Simulation summary

Sc7Ni2Te2 (Imm2) (-3% uniaxial strain along [100]) was studied in r2SCAN+rVV10, where its density of states within about 0.4 eV of the Fermi level equals 0.803 states/eV per atom, its energy relative to the unstrained cell equals 6.579 meV/atom and its uniaxial stress, positive in tension equals -3.406 GPa.
Within r2SCAN+SOC, VNiAs (No. 62) is found to have a density of states within about 0.4 eV of the Fermi level of 0.659 states/eV per atom.